First-principles data

am-InGaZnO₄, O atom (bonded to 3 Ga; 2.43 Å from the defect) at interstitial H (charge -1; as a hydroxyl; nearest metals In at 2.5 Å, Ga at 2.6 Å, Ga at 2.7 Å, In at 2.8 Å and Ga at 2.9 Å) by LAK on r2SCAN geometries (remark: such values missed their lab check; a learned potential made the glass; metals trap two of the electrons, and in HSE06 such forms are almost never as stable as charge +1) → ¹⁷O quadrupolar coupling constant C_Q 4.50 MHz